At the transition-state theory on rev-vdW-DF2//r2SCAN+rVV10 (no better than guessing on published processes) level, the initial uptake of Si2H6 with no inhibitor on clean silicon (100) with p(2×2) buckled dimers versus amorphous SiO₂ with OH groups at a density of 4.1 nm⁻² (under 10 Pa of precursor) (remark: this method missed its lab check on sticking probabilities; first steps on ideal surfaces, not a film's selectivity; one patch of a glass that a learned potential made; the limits are for a further step that takes 1 s or no time; the slab has a lower form; this approach missed its lab check on selectivity) shows a lower bound on log10 of the uptake rate on bare silicon relative to SiO₂ at 500 °C of 7.1, a lower bound on log10 of the uptake rate on bare silicon relative to SiO₂ at 600 °C of 6.5, an upper bound on log₁₀[r_uptake(bare Si)/r_uptake(SiO₂)] at T = 500 °C of 9.2 and an upper bound on log₁₀[r_uptake(bare Si)/r_uptake(SiO₂)] at T = 600 °C of 8.2.